Computed values

Crystal & Symmetry & System & Functional & Remark & Result \\
\hline
Sr2MnNbO6 & Fm-3m & - & DFT (LDA) & - & magnetic moment per atom 0.31 Bohr magnetons per atom \\
Cd$_{5}$MgS$_{3}$Te$_{3}$ & #156 & - & DFT-r2SCAN & - & theoretical density 4.939 g cm⁻³; mean nearest-neighbour distance 2.603 Å; lattice constant a 4.387 Å; c-axis lattice parameter 21.49 Å; ⟨d⟩ from the Cd site to its 4 NNs 2.697 Å \\
InPd$_{6}$V & #123 & at 5 GPa & DFT-r2SCAN & - & magnetic moment per atom 0.14 Bohr magnetons per atom \\
CuNa$_{6}$S$_{4}$ & #186 & - & DFT-HSE06 & doubtful: it includes the strain energy of another functional's geometry & enthalpy of formation -0.97 eV per atom \\